ruthenium (Ru), (0001)-oriented slab, about 9 Å thick
functional: PBEsol
calculated E_gap: 0.00 eV